Computed values

compound, functional, remark, step-down hop rate per path at 25 °C [s⁻¹], step-down hop rate per path at 100 °C [s⁻¹], step-down hop rate per path at 250 °C [s⁻¹], step-down hop rate per path at 400 °C [s⁻¹]
"Al/Cu(111) (single adatom, B step, triangular microfacet)", transition-state theory on RPBE with r2SCAN+rVV10's prefactor, "the same calculation in r2SCAN+rVV10 missed its lab check on barriers; the adatom is metastable, as it's lower once it enters or rearranges the surface", 94000, 3.1e+06, 1.7e+08, 1.6e+09